DFT results

formula; space group; system; theory; calculated direct band gap [eV]
Mg2Zn2Se3Te; Cm; (010) surface, 6.3 Å film; HSE06; 3.138
Ga5PAs2Sb2; I-4m2; (100) surface, 4.1 Å film; HSE06; 1.495
Ba2CaSeO6; Fm-3m; -; HISS+SOC; 5.436
BaInAlTe4; P4/nbm, tetragonal; -; HISS+SOC; 1.777
lead diselenide; Pa-3, cubic; (1 1 0) surface plane, 10.1 Å thick; HSE12; 1.753
BeHgZn2S4; R3m, rhombohedral; -; HSE06; 2.092
ZrMoSe4; Cm, monoclinic; nanosheet, layer count 1; r2SCAN; 0.474
SrZn2F6; P-31m, trigonal; -; optB88-vdW; 4.817